a single Co adatom on the Al(111) surface alloy with 25 at.% Cu in the outermost layer was studied in transition-state theory on r2SCAN+rVV10 (remark: not checked against measurements; a lower site may have been missed; the adatom is metastable, as it's lower once it enters or rearranges the surface; functionals disagree on its spin; the added element's arrangement is assumed; the prefactor is assumed, and may be tenfold off), where its rate constant k$_{ex}$(25 °C) per path for exchange with a surface atom equals 2.7e+11 s⁻¹.

Within transition-state theory on PBEsol with r2SCAN+rVV10's prefactor, a single Ti adatom on Cu(110) with both in-plane lattice constants reduced by 3% (remark: not checked against measurements; the adatom is metastable, as it's lower once it enters or rearranges the surface; the prefactor is assumed, and may be tenfold off; only a scale, as the barrier is under 3 kT) is found to have a rate constant k$_{ex}$(100 °C) per path for exchange with a surface atom of 2.2e+11 s⁻¹, a rate constant k$_{ex}$(250 °C) per path for exchange with a surface atom of 4.6e+11 s⁻¹ and a rate constant k$_{ex}$(400 °C) per path for exchange with a surface atom of 6.8e+11 s⁻¹.

an isolated Fe adatom on Rh(110) was studied in transition-state theory on r2SCAN+rVV10 with PBEsol's prefactor (remark: this method missed its lab check on barriers; the slab's magnetism may be an artefact; the prefactor is assumed, and may be tenfold off), where its rate constant k$_{ex}$(25 °C) per path for exchange with a surface atom equals 16 s⁻¹, its rate constant k$_{ex}$(100 °C) per path for exchange with a surface atom equals 2800 s⁻¹, its rate constant k$_{ex}$(250 °C) per path for exchange with a surface atom equals 1e+06 s⁻¹ and its rate constant k$_{ex}$(400 °C) per path for exchange with a surface atom equals 2.8e+07 s⁻¹.